DFT results

Crystal	System	Functional	Remark	Result
amorphous 3:2:1 indium-gallium-zinc oxide	O atom (bonded to 3 Ga; 3.90 Å from the defect) at interstitial H (charge +1; as a hydroxyl; nearest metals Ga at 2.4 Å, Zn at 2.7 Å, In at 2.7 Å, Ga at 2.8 Å and In at 3.2 Å)	r²SCAN	not checked against measurements; a learned potential made the glass; without the cell's charged background, about 0.2 eV higher per unit of positive charge; with the core hole its sign may differ	initial-state chemical shift of the O 1s binding energy from its mean in the defect-free film 0.29 eV; initial-state O 1s core-level binding energy shift relative to the same atom in the defect-free structure -0.03 eV
a-GaZnO (Ga:Zn = 2:1)	O atom (of a hydroxyl; neighbours Zn at 1.89 Å (which has 4 O), Zn at 1.89 Å (4 O); H at 0.992 Å; 0.99 Å from the defect) at interstitial H (charge +1; as a hydroxyl; nearest metals Zn at 2.3 Å, Ga at 2.4 Å, Zn at 2.5 Å, Ga at 2.7 Å and Ga at 3.2 Å)	r²SCAN	not checked against measurements; a learned potential made the glass; includes a lasting rearrangement of the glass; without the cell's charged background, about 0.2 eV higher per unit of positive charge; with the core hole its sign may differ	initial-state chemical shift of the O 1s binding energy from its mean in the defect-free film 0.14 eV; initial-state O 1s core-level binding energy shift relative to the same atom in the defect-free structure -0.23 eV
a-InZnO (In:Zn = 1:5)	O atom (bonded to 4 Zn; 3.12 Å from the defect) at interstitial H (charge +1; as a hydroxyl; nearest metals Zn at 2.3 Å, Zn at 2.4 Å, Zn at 2.6 Å, Zn at 2.7 Å and Zn at 2.8 Å)	r²SCAN	not checked against measurements; a learned potential made the glass; includes a lasting rearrangement of the glass; without the cell's charged background, about 0.2 eV higher per unit of positive charge; with the core hole its sign may differ	initial-state chemical shift of the O 1s binding energy from its mean in the defect-free film -0.05 eV; initial-state O 1s core-level binding energy shift relative to the same atom in the defect-free structure -0.04 eV
amorphous 5:1:3 indium-gallium-zinc oxide	O atom (bonded to 2 In and 2 Zn; 3.65 Å from the defect) at interstitial H (charge +1; as a hydroxyl; nearest metals Zn at 2.3 Å, Zn at 2.4 Å, Zn at 2.6 Å, In at 2.8 Å and Zn at 3.0 Å)	r²SCAN	not checked against measurements; a learned potential made the glass; without the cell's charged background, about 0.2 eV higher per unit of positive charge; with the core hole its sign may differ	initial-state chemical shift of the O 1s binding energy from its mean in the defect-free film -0.29 eV; initial-state O 1s core-level binding energy shift relative to the same atom in the defect-free structure 0.16 eV
amorphous Ga-Zn oxide (Ga:Zn = 1:1)	O atom (neighbours Ga at 1.83 Å (which has 4 O), Zn at 1.94 Å (4 O), Zn at 1.99 Å (4 O)), defect-free, quenched sample 7	r²SCAN	not checked against measurements; a learned potential made the glass	initial-state chemical shift of the O 1s binding energy from its mean in the defect-free film -0.26 eV
a-InZnO (In:Zn = 2:1)	O atom (bonded to 4 In; 2.75 Å from the defect) at an O vacancy holding one H (charge -1; as H on metal; the missing O was bonded to 4 In; nearest metals In at 1.7 Å, In at 2.4 Å, In at 2.5 Å, In at 2.5 Å and Zn at 2.8 Å)	r²SCAN	not checked against measurements; a learned potential made the glass; it may ionize in a larger cell; metals trap two of the electrons, and in HSE06 such forms are almost never as stable as charge +1; includes a lasting rearrangement of the glass; without the cell's charged background, about 0.2 eV higher per unit of positive charge; with the core hole its sign may differ	initial-state chemical shift of the O 1s binding energy from its mean in the defect-free film 0.36 eV; initial-state O 1s core-level binding energy shift relative to the same atom in the defect-free structure 0.25 eV
amorphous 3:1:2 indium-gallium-zinc oxide	O atom (bonded to 1 In, 1 Ga and 2 Zn; to 1 In, 1 Ga and 1 Zn without the defect; 3.69 Å from the defect) at an O vacancy holding one H (charge -1; as H on metal; the missing O was bonded to 1 In and 2 Zn; nearest metals Zn at 1.8 Å, In at 1.9 Å, Zn at 1.9 Å, In at 3.1 Å and Ga at 3.5 Å)	r²SCAN	not checked against measurements; a learned potential made the glass; it may ionize in a larger cell; metals trap two of the electrons, and in HSE06 such forms are almost never as stable as charge +1; without the cell's charged background, about 0.2 eV higher per unit of positive charge; with the core hole its sign may differ	initial-state chemical shift of the O 1s binding energy from its mean in the defect-free film -0.10 eV; initial-state O 1s core-level binding energy shift relative to the same atom in the defect-free structure -0.04 eV
a-InZnO (In:Zn = 1:3)	O atom (bonded to 1 In and 3 Zn; 3.02 Å from the defect) at an O vacancy with one H 3.4 Å away (charge -1; as H on metal; the missing O was bonded to 3 In and 1 Zn; the metals nearest to the vacant site are In at 1.7 Å, Zn at 2.0 Å, Zn at 2.2 Å, Zn at 2.7 Å and Zn at 3.0 Å)	r²SCAN	not checked against measurements; a learned potential made the glass; it may ionize in a larger cell; metals trap two of the electrons, and in HSE06 such forms are almost never as stable as charge +1; without the cell's charged background, about 0.2 eV higher per unit of positive charge; with the core hole its sign may differ	initial-state chemical shift of the O 1s binding energy from its mean in the defect-free film 0.23 eV; initial-state O 1s core-level binding energy shift relative to the same atom in the defect-free structure 0.20 eV